At the r2SCAN level, Au5 Ca1 Ga2 in Immm shows a DOS at E_F with SOC of 0.36 per eV per atom.
At the r2SCAN level, Ca3 Ga4 Pt2 in C2/m shows a DOS at E_F of 0.49 per eV per atom.
At the r2SCAN level, Ag2 Li1 O4 P1 in I-4 shows a hole effective mass m_h* in the (001) plane of 2.2 m_e and a hole effective mass along the c axis of 8.5 m_e.
At the r2SCAN+rVV10 shifted to the HSE06 gap level, Pb2 Rb2 S4 Sr1 in C2/m shows a refractive index at 589 nm in a direction 14° from the a axis of 2.46, an index of refraction at 589 nm for light polarized 42° from the c-axis of 2.69 and a RI at 589 nm (along b) of 2.77.
At the r2SCAN level, Au6 Ca2 La1 in P6/mmm shows an energy width ΔE of the hyperbolic window of 0.00 eV and a ⟨ε_2^inter⟩ (800–2500 nm) of 21.
According to r2SCAN+U, F3 K1 O1 V1 in Pnma has a mean K Bader volume of 19.1 Å^3, a mean V Bader volume of 7.3 Å^3, a mean O Bader volume of 18.8 Å^3 and a mean F Bader volume of 14.0 Å^3.
At the r2SCAN+U level, cubic BaVO3 shows an optical reflectivity R at 450 nm of 27 %, an optical reflectivity R at 550 nm of 23 %, an optical reflectivity R at 633 nm of 16 % and an optical reflectivity R at 650 nm of 14 %.
At the r2SCAN shifted to the HSE06 gap level, Cu1 Ge4 O12 Y2 in P-1 shows a n (λ = 589 nm, E at 34° to b) of 1.71, an index of refraction at 589 nm for light polarized 23° from the c-axis of 1.77 and a refractive index at 589 nm in a direction 52° from the a axis of 1.78.
According to r2SCAN, Al10 Ba3 O20 Ti1 in C2/m has an E_above_hull of 9 meV/atom, a cohesive energy per atom of 6.37 eV atom⁻¹ and a volumetric mass density of 4.14 g/cc.
At the r2SCAN+rVV10 level, C14H14IN3 in P-1 shows a number of electrons in occupied 5p states per I atom of 5.7 and an occupied I 5p band center relative to the valence band maximum of -0.12 eV.
At the r2SCAN+U level, Na1 Ni2 O10 P3 in P2_1/m shows a volume of 10.9 A^3/atom.
According to r2SCAN, Ag1 In1 Mg5 in P4/mmm has a modulus of rigidity (G) of 24.0 GPa, an elastic modulus (E) of 61.1 GPa, a Poisson ratio of 0.28, a volumetric mass density of 3.64 g/cc, a B of 45.5 GPa and an elastic anisotropy (universal index) of 0.32.
According to r2SCAN, Co1 I1 In2 O8 in Cmmm has a number of electrons in occupied 3d states per Co atom of 6.9, an occupied Co 3d band center relative to the valence band maximum of -3.30 eV, a number of electrons in occupied 5s states per In atom of 0.5, an occupied In 5s band center relative to the valence band maximum of -5.62 eV, a number of electrons in occupied 5p states per In atom of 0.7 and an occupied In 5p band center relative to the valence band maximum of -4.14 eV.
According to r2SCAN, Au2 Sn1 Zn1 in P2_1/m has a DOS at E_F of 0.33 per eV per atom.
At the r2SCAN+rVV10 level, Cs3ScNp2Se6 in C2/m shows a volume of 32.2 A^3/atom.
According to r2SCAN, Ag6 Au3 In2 in C2/m has a bulk modulus of 108 GPa.
According to r2SCAN+U shifted to the HSE06 gap, F6 Mn2 Zn1 in P4_2/mnm has an ordinary-ray index of refraction at a wavelength of 589 nm of 1.51 and a n_c(589 nm) of 1.53.
According to r2SCAN, Ca2 Ga1 Rh1 in P2_1/m has a DOS at E_F of 0.51 per eV per atom.
According to HSE06, KThReN4 in P21/m has a computed band gap E_g of 3.46 eV.
At the r2SCAN+U level, Cl6 Cs2 Tl1 U1 in Pmmn shows an E_above_hull of 31 meV/atom and a volumetric mass density of 3.84 g/cc.
At the r2SCAN level, Y3CBiN in P-3m1 shows a number of electrons in occupied 6p states per Bi atom of 3.4, a Bi 6p-band center vs. E_F (occupied states) of -2.79 eV, a number of electrons in occupied 2p states per N atom of 4.2 and a N 2p-band center vs. E_F (occupied states) of -3.80 eV.
According to r2SCAN, ZrTi5N6 in C2/m has an imaginary part of the interband dielectric function at 0.5 eV of 45, an imaginary part of the interband dielectric function at 0.75 eV of 13, an imaginary part of the interband dielectric function at 1 eV of 6.2, an imaginary part of the interband dielectric function at 1.25 eV of 3.9, an imaginary part of the interband dielectric function at 1.5 eV of 2.6 and an imaginary part of the interband dielectric function at 2 eV of 1.9.
According to r2SCAN, ZrPt2In7 in I4/mmm has a Fermi-level DOS projected onto Zr 4d orbitals (per eV per Zr atom) of 0.78, a Fermi-level DOS projected onto Pt 5d orbitals (per eV per Pt atom) of 0.12, a Fermi-level DOS projected onto In 5s orbitals (per eV per In atom) of 0.058 and a Fermi-level DOS projected onto In 5p orbitals (per eV per In atom) of 0.18.
At the r2SCAN level, Mg3 Nb6 O11 in P-3m1 shows a hole effective mass m_h* in the (001) plane of 1.7 m_e and a hole effective mass along the c axis of 4.0 m_e.